Calculated properties

MoCp(CO)2(NO) adsorbed on Mo(321) precovered with 1.8 (Cp) per nm² (1.67 nm² cell) was studied in r2SCAN+rVV10//rev-vdW-DF2 (remark: the same calculation in rev-vdW-DF2 missed its lab check on clean surfaces; an adsorbed state may be short-lived; it may split as it lands), where its change in adsorption energy relative to the clean surface (positive = weaker binding) equals 0.71 eV.

HCOOH adsorbed on Rh(111) precovered with 3.0 CH2CHCH2 per nm² (1.01 nm² cell) was studied in r2SCAN+rVV10//rev-vdW-DF2 (remark: the same calculation in rev-vdW-DF2 missed its lab check on clean surfaces; an adsorbed state may be short-lived; the slab's lower magnetic state isn't used), where its change in adsorption energy relative to the clean surface (positive = weaker binding) equals 0.20 eV.

Within r2SCAN+rVV10//rev-vdW-DF2, O adatom on Ru(0001) precovered with 7.5 O atoms per nm² (1.59 nm² cell) (remark: the same calculation in rev-vdW-DF2 missed its lab check on clean surfaces; the clean surface's cell may differ in width) is found to have a change in adsorption energy relative to the clean surface (positive = weaker binding) of 0.85 eV.

Within RPBE//rev-vdW-DF2, HCl adsorbed on Ir(111) precovered with 5.8 I per nm² (1.03 nm² cell) (remark: the same calculation in rev-vdW-DF2 missed its lab check on clean surfaces; it binds differently on the clean surface) is found to have a change in adsorption energy relative to the clean surface (positive = weaker binding) of -0.17 eV.

Within optB88-vdW//rev-vdW-DF2, adsorbed SiH4 on the Ni/Si-terminated (111) surface of NiSi at a cyclopentadienyl precoverage of 1.3 nm⁻² (1.54 nm² cell) (remark: the same calculation in rev-vdW-DF2 missed its lab check on clean surfaces; an adsorbed state may be short-lived; the clean surface's cell may differ in width) is found to have a change in adsorption energy relative to the clean surface (positive = weaker binding) of -0.01 eV.